{"compound": "W2Hf3C5", "space_group": "R-3m", "method": "PET-OMat-S (machine-learned potential)", "elastic constant C44 [GPa]": 203.5, "Poisson's ratio (Hill average)": 0.240, "longitudinal speed of sound in a polycrystal [km/s]": 6.055, "transverse speed of sound in a polycrystal [km/s]": 3.541, "elastic Debye temperature [K]": 515.7}
{"compound": "CoCu3Al6", "space_group": "P3m1", "method": "r2SCAN-L", "volume [Å³ per atom]": 14.2}
{"compound": "CS2", "space_group": "P42/mnm", "method": "LDA", "volume [Å³ per atom]": 22.9}
{"compound": "FeNiAg2", "space_group": "P4mm", "method": "PBEsol+SOC", "density of states within about 0.2 eV of the Fermi level [states/eV per atom]": 0.861, "largest spin moment on one atom [μB]": 2.741, "largest orbital moment on one atom, in size [μB]": 0.076}
{"compound": "AgCuMgSiSe4", "space_group": "I-4", "method": "optPBE-vdW", "hole mass (harmonic mean over directions) [m_e]": 0.291, "median energy of the optical transitions [eV]": 4.295}
{"compound": "PdHF6", "space_group": "C2/m", "method": "LDA", "calculated band gap [eV]": 0.00}
{"compound": "Ti2PdRh5", "space_group": "I4/mmm", "method": "r²SCAN", "energy of formation [eV per atom]": -0.65}
{"compound": "chalcopyrite CuBSe2", "space_group": "I-42d", "method": "AM05", "volume [Å³ per atom]": 16.6}
{"compound": "Mn2CoZnC", "space_group": "P4/mmm", "method": "PBEsol", "net moment [μB per atom]": 0.98}
{"compound": "VSi3C4", "space_group": "R3m", "method": "r²SCAN", "density [g/cm³]": 3.565, "mean distance to the nearest neighbour [Å]": 1.894, "lattice constant a [Å]": 3.090, "lattice constant c [Å]": 30.97, "mean distance from the V site to its 4 nearest neighbours [Å]": 1.965}
{"compound": "Sc2Sn", "space_group": "P4/nmm", "method": "PET-MAD-S 1.6 (machine-learned potential)", "volume [Å³ per atom]": 24.1}
{"compound": "TaPt6Pb", "space_group": "Amm2", "system": "+0.5% biaxial strain parallel to (100)", "method": "EAM (force field)", "remark": "doubtful: it relaxed to a cell whose proportions differ from the given one's by over 8%", "mean in-plane stress, positive in tension [GPa]": 0.263}
{"compound": "C9H7P3", "space_group": "P-1", "system": "+2% biaxial strain in the (001) plane", "method": "HSE06+D3", "volume [Å³ per atom]": 14.4}
{"compound": "LaGa2", "space_group": "P6/mmm", "system": "-3.6% biaxial strain parallel to (11-20)", "method": "PBEsol", "remark": "without LO-TO splitting", "top optical phonon [cm⁻¹]": 269}
{"compound": "CrRh12Zn3", "space_group": "P4/mmm", "method": "HSE06", "remark": "doubtful: it includes the strain energy of another functional's geometry", "energy of formation [eV per atom]": -0.17}
{"compound": "zinc tin trioxide", "space_group": "R32", "method": "PBEsol+D3(BJ)", "volume [Å³ per atom]": 11.4}